DFT results

When Nb2Co2SnPb (P-4m2) is calculated with DFT (PBE) (remark: doubtful: it includes the strain energy of another functional's geometry), the mixing energy relative to NbCoSn and NbCoPb in the F-43m structure is 1.372 meV per atom.